Calculated properties

amorphous SiO2 with 4.1 OH per nm², etch step (*O)Si(OH)3 + H2O(g) + H2O(g) → *OH + H2O(g) + Si(OH)4(g) (H2O breaking the last Si-O back bond, with a second H2O as the proton's relay; once the site has reacted with 2 H2O), at the Si that starts bonded to O at 1.62, O at 1.63, O at 1.63 and O at 1.63 Å, whose 1.63 Å bond breaks, 1.45 nm² cell; HSE06-D3(BJ)//r²SCAN+rVV10 (remark: one patch of a glass that a learned potential made; one site of one small amorphous model; the surface is metastable, as it has a lower form); calculated gap between the highest occupied and lowest unoccupied levels of the thin slab before reaction, including surface states: 7.37 eV; highest occupied orbital energy of the initial slab on the absolute vacuum scale: -8.79 eV; vacuum-aligned LUMO level of the starting slab: -1.41 eV; calculated thin-slab band gap including surface states after the reaction step and removal of any gaseous product: 7.35 eV; slab HOMO energy vs. vacuum after reaction, with any gas-phase product removed: -8.91 eV; bottom of the slab's unoccupied states relative to vacuum at the end of the step, with any evolved gas removed: -1.56 eV
Si(100)-(2×1), with one H on each dimer atom, etch step (*Si)2(*SiH)Si• + HF(g) → (*Si)2(*SiH)SiF + H(g) (the dangling bond taking F from HF), 1.18 nm² cell; HSE06-D3(BJ)//r²SCAN+rVV10 (remark: its k-points omit Γ, so the gap may be too wide); calculated gap between the highest occupied and lowest unoccupied levels of the thin slab before reaction, including surface states: 1.47 eV; highest occupied orbital energy of the initial slab on the absolute vacuum scale: -5.30 eV; vacuum-aligned LUMO level of the starting slab: -3.83 eV; calculated thin-slab band gap including surface states after the reaction step and removal of any gaseous product: 2.09 eV; slab HOMO energy vs. vacuum after reaction, with any gas-phase product removed: -5.70 eV; bottom of the slab's unoccupied states relative to vacuum at the end of the step, with any evolved gas removed: -3.61 eV
adsorbate-free GaAs(110), etch step *GaBr + HBr(g) → *GaBr-Br + H (on 1 As), where Br is shared with Ga (HBr splitting its H-Br bond; once the site has reacted with 1 HBr), 1.35 nm² cell; HSE06-D3(BJ)//r²SCAN+rVV10 (remark: its k-points omit Γ, so the gap may be too wide; the molecule first splits at other atoms; the saddle covers only a later part of the step); calculated energy gap Eg of the thin slab with its surface states at the transition state: 2.03 eV